- glassy InGaZnO4, Zn atom (bonded to 4 O; 3.60 Å from the defect) at an O vacancy holding one H (charge -1; as H on metal; the missing O was bonded to 2 Ga and 1 Zn; nearest metals Zn at 1.6 Å, Ga at 1.8 Å, Ga at 1.9 Å, Zn at 3.2 Å and In at 3.3 Å): HSE06 on r2SCAN geometries (remark: such values missed their lab check; a learned potential made the glass; it may ionize in a larger cell; metals trap two of the electrons, and in HSE06 such forms are almost never as stable as charge +1) electric quadrupole interaction constant C_Q(⁶⁷Zn) 26.8 MHz